When missing O atom near the interface of a GeO₂ film on Ge(001) (0.6 Å into the amorphous GeO2 from interface 1, total charge 0, reaction: among the atoms of Ge-Ge + NH3, a step that breaks N-H and forms Ge-H) is calculated with r2SCAN+rVV10 + transition-state theory with a kT/h prefactor (remark: one path at one site in one model; a more direct path may be much lower; an end point may not be fully relaxed; the path dips below its start; not checked against measurements), the base-10 logarithm of the zero-point-corrected forward rate in s⁻¹ at 125 °C is 10.3 and the base-10 logarithm of the zero-point-corrected forward rate in s⁻¹ at 400 °C is 11.6.
When a regular O atom near the interface of amorphous SiO2 on rutile SnO2(101) (3.7 Å into the amorphous SiO2 from interface 1, total charge +1, reaction: O-H → H on another O, sought towards the channel's middle) is calculated with HISS + transition-state theory with a kT/h prefactor (remark: one path at one site in one model; a higher saddle may be missing; the reactants have a lower arrangement; not checked against measurements), the base-10 logarithm of the zero-point-corrected forward rate in s⁻¹ at 125 °C is 5.8 and the base-10 logarithm of the zero-point-corrected forward rate in s⁻¹ at 400 °C is 9.0.
When a Si dangling bond (backed by two Si and one Ge, a model of the Pb1 centre) near the interface of SiO₂ on Si₀.₅Ge₀.₅(001) coherently strained to Si (1.0 Å into the Si0.5Ge0.5 from interface 1, total charge 0, reaction: Si-H → bare Si + H on a nearby anion) is calculated with HISS + transition-state theory with a kT/h prefactor (remark: one path at one site in one model; the same calculation in HSE06 missed its lab check), the base-10 logarithm of the zero-point-corrected forward rate in s⁻¹ at 125 °C is -24.0 and the base-10 logarithm of the zero-point-corrected forward rate in s⁻¹ at 400 °C is -8.7.
When a near-interface Ga dangling bond with three N back-bonds at Al₂O₃/Al₀.₂₅Ga₀.₇₅N(0001) (0.9 Å into the Al0.25Ga0.75N from interface 1, the Ga face, (0001), of Al0.25Ga0.75N against Al2O3, total charge 0, reaction: Ga-H → bare Ga + H on a nearby anion) is calculated with HISS + transition-state theory with a kT/h prefactor (remark: one path at one site in one model; not checked against measurements), the base-10 logarithm of the zero-point-corrected forward rate in s⁻¹ at 125 °C is -20.6, the base-10 logarithm of the zero-point-corrected forward rate in s⁻¹ at 400 °C is -6.7, the log10 of the reverse-reaction rate per second with zero-point vibrational energy correction, 125 °C is 3.9 and the log10 of the reverse-reaction rate per second with zero-point vibrational energy correction, 400 °C is 7.8.
We ran HISS + transition-state theory with a kT/h prefactor on a regular Si-O bond near the interface of amorphous-SiO₂-supported orthorhombic HfO₂(100) (0.6 Å into the amorphous SiO2 from interface 1, total charge 0, reaction: among the atoms of Si-O + H2O, a step that breaks Hf-O, Hf-O and O-H and forms Hf-O and O-H) (remark: one path at one site in one model; a more direct path may be much lower; not checked against measurements) and found that its base-10 logarithm of the zero-point-corrected forward rate in s⁻¹ at 125 °C is -10.9, its base-10 logarithm of the zero-point-corrected forward rate in s⁻¹ at 400 °C is -0.9, its log10 of the reverse-reaction rate per second with zero-point vibrational energy correction, 125 °C is 8.5 and its log10 of the reverse-reaction rate per second with zero-point vibrational energy correction, 400 °C is 10.5.
We ran HSE06 + transition-state theory with a kT/h prefactor on a V_O centre in the near-interface region of Al₂O₃ on cation-terminated In₀.₅Ga₀.₅As(001) (1.0 Å into the amorphous Al2O3 from interface 1, the upper cation-terminated (001) face of In0.5Ga0.5As against Al2O3, total charge +2, reaction: H in the O vacancy + H on a nearby anion → the vacancy + H2) (remark: one path at one site in one model; not checked against measurements) and found that its base-10 logarithm of the zero-point-corrected forward rate in s⁻¹ at 125 °C is 5.1, its base-10 logarithm of the zero-point-corrected forward rate in s⁻¹ at 400 °C is 8.5, its log10 of the reverse-reaction rate per second with zero-point vibrational energy correction, 125 °C is 9.2 and its log10 of the reverse-reaction rate per second with zero-point vibrational energy correction, 400 °C is 10.9.
We ran RPBE + transition-state theory with a kT/h prefactor on a near-interface Si dangling bond with one Si–Si and two Si–O back bonds in a stack of SiO₂ on Si₀.₇₅Ge₀.₂₅(110) coherently strained to Si (1.4 Å into the amorphous SiO2 from interface 1, total charge 0, reaction: Si-H + NH3 → Si-NH2 + H2) (remark: one path at one site in one model; an end point may not be fully relaxed; more than one step, with one saddle converged; not checked against measurements) and found that its base-10 logarithm of the zero-point-corrected forward rate in s⁻¹ at 125 °C is 3.4, its base-10 logarithm of the zero-point-corrected forward rate in s⁻¹ at 400 °C is 7.5, its log10 of the reverse-reaction rate per second with zero-point vibrational energy correction, 125 °C is 1.4 and its log10 of the reverse-reaction rate per second with zero-point vibrational energy correction, 400 °C is 6.3.
When a Si dangling bond (backed by three N) near the interface of Si3N4 on the polar faces of Al0.25Ga0.75N (1.0 Å into the amorphous Si3N4 from interface 2, the N face, (000-1), of Al0.25Ga0.75N against Si3N4, total charge 0, reaction: Si-H + NH3 → Si-NH2 + H2) is calculated with r2SCAN+rVV10 + transition-state theory with a kT/h prefactor (remark: one path at one site in one model; not checked against measurements), the base-10 logarithm of the zero-point-corrected forward rate in s⁻¹ at 125 °C is -9.8, the base-10 logarithm of the zero-point-corrected forward rate in s⁻¹ at 400 °C is -0.3, the log10 of the reverse-reaction rate per second with zero-point vibrational energy correction, 125 °C is -2.0 and the log10 of the reverse-reaction rate per second with zero-point vibrational energy correction, 400 °C is 4.3.
When Si dangling-bond defect backed by Ge, O and Si, one each, near the interface of HfO₂/SiO₂ on Si₀.₅Ge₀.₅(001) strained to Si (0.4 Å into the Si0.5Ge0.5 from interface 4, the lower (001) face of Si0.5Ge0.5 against SiO2, total charge 0, reaction: Si-H + H2O → Si-OH + H2) is calculated with r2SCAN+rVV10 + transition-state theory with a kT/h prefactor (remark: one path at one site in one model; not checked against measurements), the base-10 logarithm of the zero-point-corrected forward rate in s⁻¹ at 125 °C is -15.7 and the base-10 logarithm of the zero-point-corrected forward rate in s⁻¹ at 400 °C is -3.8.
When an intact Si–O bond near the interface of HfO₂/SiO₂ on Si₀.₇₅Ge₀.₂₅(001) strained to match Si (0.5 Å into the amorphous SiO2 from interface 1, the upper (001) face of Si0.75Ge0.25 against SiO2, total charge 0, reaction: Si-O + HCl → Si-Cl + H-O) is calculated with HISS + transition-state theory with a kT/h prefactor (remark: one path at one site in one model; an end point may not be fully relaxed; not checked against measurements), the base-10 logarithm of the zero-point-corrected forward rate in s⁻¹ at 125 °C is 3.1, the base-10 logarithm of the zero-point-corrected forward rate in s⁻¹ at 400 °C is 7.3, the log10 of the reverse-reaction rate per second with zero-point vibrational energy correction, 125 °C is 3.0 and the log10 of the reverse-reaction rate per second with zero-point vibrational energy correction, 400 °C is 7.3.
We ran r2SCAN+rVV10 + transition-state theory with a kT/h prefactor on a regular Al-O bond near the interface of Al2O3 on 4H-SiC(0001) (1.3 Å into the amorphous Al2O3 from interface 1, the Si face, (0001), of 4H-SiC against Al2O3, total charge 0, reaction: among the atoms of Al-O + HF, a step that breaks O-H and forms O-H) (remark: one path at one site in one model; a more direct path may be much lower; not checked against measurements) and found that its base-10 logarithm of the zero-point-corrected forward rate in s⁻¹ at 125 °C is 0.2, its base-10 logarithm of the zero-point-corrected forward rate in s⁻¹ at 400 °C is 5.6, its log10 of the reverse-reaction rate per second with zero-point vibrational energy correction, 125 °C is 5.2 and its log10 of the reverse-reaction rate per second with zero-point vibrational energy correction, 400 °C is 8.6.
When ordinary Al–O bond in the vicinity of the interface of amorphous Al₂O₃ on amorphous SiO₂ (0.6 Å into the amorphous Al2O3 from interface 1, total charge 0, reaction: among the atoms of Al-O + HF, a step that breaks Al-O, Al-O, Al-F and O-H and forms Al-F, Al-F, O-H and O-H) is calculated with RPBE + transition-state theory with a kT/h prefactor (remark: one path at one site in one model; a more direct path may be much lower; not checked against measurements), the base-10 logarithm of the zero-point-corrected forward rate in s⁻¹ at 125 °C is -18.8, the base-10 logarithm of the zero-point-corrected forward rate in s⁻¹ at 400 °C is -5.6, the log10 of the reverse-reaction rate per second with zero-point vibrational energy correction, 125 °C is -18.0 and the log10 of the reverse-reaction rate per second with zero-point vibrational energy correction, 400 °C is -5.2.
When an O vacancy near the interface of amorphous SiO2 on β-Ga2O3(-201) (5.1 Å into the amorphous SiO2 from interface 1, total charge +1, reaction: Si-H-Si → Si-Si + H on a nearby anion) is calculated with r2SCAN + transition-state theory with a kT/h prefactor (remark: one path at one site in one model; not checked against measurements), the base-10 logarithm of the zero-point-corrected forward rate in s⁻¹ at 125 °C is -16.9 and the base-10 logarithm of the zero-point-corrected forward rate in s⁻¹ at 400 °C is -4.5.
When near-interfacial V_O in an amorphous ZrO₂/Al₂O₃ bilayer, both layers amorphous (5.2 Å into the amorphous Al2O3 from interface 1, total charge 0, reaction: the O vacancy + H2 → 2 H on its cations) is calculated with HISS + transition-state theory with a kT/h prefactor (remark: one path at one site in one model; not checked against measurements), the base-10 logarithm of the zero-point-corrected forward rate in s⁻¹ at 125 °C is 6.5, the base-10 logarithm of the zero-point-corrected forward rate in s⁻¹ at 400 °C is 9.4, the log10 of the reverse-reaction rate per second with zero-point vibrational energy correction, 125 °C is -16.3 and the log10 of the reverse-reaction rate per second with zero-point vibrational energy correction, 400 °C is -4.2.
We ran HISS + transition-state theory with a kT/h prefactor on an O vacancy near the interface in HfO₂/SiO₂/Si(110) (2.0 Å into the amorphous SiO2 from interface 3, the second interface of SiO2 with HfO2, total charge +1, reaction: H in the O vacancy → the vacancy + H on a nearby anion) (remark: one path at one site in one model; not checked against measurements) and found that its base-10 logarithm of the zero-point-corrected forward rate in s⁻¹ at 125 °C is -24.0 and its base-10 logarithm of the zero-point-corrected forward rate in s⁻¹ at 400 °C is -8.7.
We ran HSE06+D3(BJ) + transition-state theory with a kT/h prefactor on an O vacancy near the interface of amorphous HfO₂ on single-layer MoS₂ (2.1 Å into the amorphous HfO2 from interface 1, total charge +1, reaction: H in the O vacancy → the vacancy + H on a nearby anion) (remark: one path at one site in one model; the path may cross electronic states; may include a change elsewhere in the stack; not checked against measurements) and found that its base-10 logarithm of the zero-point-corrected forward rate in s⁻¹ at 125 °C is -18.5 and its base-10 logarithm of the zero-point-corrected forward rate in s⁻¹ at 400 °C is -5.5.
We ran RPBE + transition-state theory with a kT/h prefactor on a near-interface Ga dangling bond with three N back-bonds at HfO₂/GaN(0001) (0.7 Å into the GaN from interface 1, the Ga face, (0001), of GaN against HfO2, total charge 0, reaction: Ga-H + H2O → Ga-OH + H2) (remark: one path at one site in one model; not checked against measurements) and found that its base-10 logarithm of the zero-point-corrected forward rate in s⁻¹ at 125 °C is 0.2, its base-10 logarithm of the zero-point-corrected forward rate in s⁻¹ at 400 °C is 5.6, its log10 of the reverse-reaction rate per second with zero-point vibrational energy correction, 125 °C is -0.8 and its log10 of the reverse-reaction rate per second with zero-point vibrational energy correction, 400 °C is 5.1.
When an O dangling bond with two Al back bonds close to the interface of amorphous Al₂O₃ on monolayer MoS₂ (2.1 Å into the amorphous Al2O3 from interface 2, total charge 0, reaction: O-H → bare O + H on a nearby anion) is calculated with HISS + transition-state theory with a kT/h prefactor (remark: one path at one site in one model; not checked against measurements), the base-10 logarithm of the zero-point-corrected forward rate in s⁻¹ at 125 °C is -4.6, the base-10 logarithm of the zero-point-corrected forward rate in s⁻¹ at 400 °C is 2.8, the log10 of the reverse-reaction rate per second with zero-point vibrational energy correction, 125 °C is 8.5 and the log10 of the reverse-reaction rate per second with zero-point vibrational energy correction, 400 °C is 10.5.
When missing O atom near the interface of a SiO₂ film on Si(001) (0.1 Å into the Si from interface 1, total charge 0, reaction: Si-Si + HCl → Si-Cl + H-Si) is calculated with HISS + transition-state theory with a kT/h prefactor (remark: one path at one site in one model; not checked against measurements), the base-10 logarithm of the zero-point-corrected forward rate in s⁻¹ at 125 °C is -2.8, the base-10 logarithm of the zero-point-corrected forward rate in s⁻¹ at 400 °C is 3.8, the log10 of the reverse-reaction rate per second with zero-point vibrational energy correction, 125 °C is 0.9 and the log10 of the reverse-reaction rate per second with zero-point vibrational energy correction, 400 °C is 6.0.
When ordinary Si–O bond in the vicinity of the interface of amorphous La₂O₃ on amorphous SiO₂ (2.7 Å into the amorphous SiO2 from interface 1, total charge 0, reaction: Si-O + NH3 → Si-NH2 + H-O) is calculated with HSE06 + transition-state theory with a kT/h prefactor (remark: one path at one site in one model; not checked against measurements), the base-10 logarithm of the zero-point-corrected forward rate in s⁻¹ at 125 °C is -17.8, the base-10 logarithm of the zero-point-corrected forward rate in s⁻¹ at 400 °C is -5.0, the log10 of the reverse-reaction rate per second with zero-point vibrational energy correction, 125 °C is -19.3 and the log10 of the reverse-reaction rate per second with zero-point vibrational energy correction, 400 °C is -5.9.
When an O vacancy near the interface of SiO₂ on Si₀.₂₅Ge₀.₇₅(001) at its own lattice constant (0.1 Å into the Si0.25Ge0.75 from interface 1, total charge 0, reaction: Si-Si + HF → Si-F + H-Si) is calculated with r2SCAN + transition-state theory with a kT/h prefactor (remark: one path at one site in one model; an end point may not be fully relaxed; the path dips below its start; not checked against measurements), the base-10 logarithm of the zero-point-corrected forward rate in s⁻¹ at 125 °C is -7.1 and the base-10 logarithm of the zero-point-corrected forward rate in s⁻¹ at 400 °C is 1.3.
When N-vacancy defect near the interface between Al₂SiO₅ and GaN(0001) (0.8 Å into the GaN from interface 2, the N face, (000-1), of GaN against Al2SiO5, total charge +1, reaction: among the atoms of the N vacancy + H2, a step that breaks Ga-H and Si-H and forms Ga-H and Si-H) is calculated with HSE06 + transition-state theory with a kT/h prefactor (remark: one path at one site in one model; a more direct path may be much lower; not checked against measurements), the base-10 logarithm of the zero-point-corrected forward rate in s⁻¹ at 125 °C is 0.5, the base-10 logarithm of the zero-point-corrected forward rate in s⁻¹ at 400 °C is 5.8, the log10 of the reverse-reaction rate per second with zero-point vibrational energy correction, 125 °C is 0.5 and the log10 of the reverse-reaction rate per second with zero-point vibrational energy correction, 400 °C is 5.8.
We ran r2SCAN + transition-state theory with a kT/h prefactor on an O vacancy near the interface of SiO₂ on polar Al₀.₂₅Ga₀.₇₅N surfaces (1.0 Å into the amorphous SiO2 from interface 1, the metal face, (0001), of Al0.25Ga0.75N against SiO2, total charge +2, reaction: H in the O vacancy + H on a nearby anion → the vacancy + H2) (remark: one path at one site in one model; the H2 is bound to the site; not checked against measurements) and found that its base-10 logarithm of the zero-point-corrected forward rate in s⁻¹ at 125 °C is 3.8 and its base-10 logarithm of the zero-point-corrected forward rate in s⁻¹ at 400 °C is 7.7.
We ran r2SCAN+rVV10 + transition-state theory with a kT/h prefactor on a dangling bond on an N atom bonded to two Si, near the Si₃N₄–Si(001) interface (3.0 Å into the amorphous Si3N4 from interface 1, total charge 0, reaction: N-H + H′2 → N-H′ + HH′) (remark: one path at one site in one model; not checked against measurements) and found that its base-10 logarithm of the zero-point-corrected forward rate in s⁻¹ at 125 °C is -12.2 and its base-10 logarithm of the zero-point-corrected forward rate in s⁻¹ at 400 °C is -1.7.
When a dangling bond on an As atom bonded to two Ga and one As, near the interface of Al<sub>2</sub>O<sub>3</sub> deposited on the As-terminated GaAs(001) surface (1.6 Å into the GaAs from interface 2, the lower As-terminated (001) face of GaAs against Al2O3, total charge 0, reaction: As-H → H in one of that atom's back bonds) is calculated with HISS + transition-state theory with a kT/h prefactor (remark: one path at one site in one model; the bonds that change differ from those named; the reactants have a lower arrangement; not checked against measurements), the base-10 logarithm of the zero-point-corrected forward rate in s⁻¹ at 125 °C is 4.1 and the base-10 logarithm of the zero-point-corrected forward rate in s⁻¹ at 400 °C is 7.9.
When an O vacancy near the interface of SiO2 on the polar faces of 4H-SiC (3.1 Å into the amorphous SiO2 from interface 1, the Si face, (0001), of 4H-SiC against SiO2, total charge 0, reaction: Si-Si + HF → Si-F + H-Si) is calculated with HSE06 + transition-state theory with a kT/h prefactor (remark: one path at one site in one model; not checked against measurements), the base-10 logarithm of the zero-point-corrected forward rate in s⁻¹ at 125 °C is 5.8, the base-10 logarithm of the zero-point-corrected forward rate in s⁻¹ at 400 °C is 8.9, the log10 of the reverse-reaction rate per second with zero-point vibrational energy correction, 125 °C is -16.9 and the log10 of the reverse-reaction rate per second with zero-point vibrational energy correction, 400 °C is -4.5.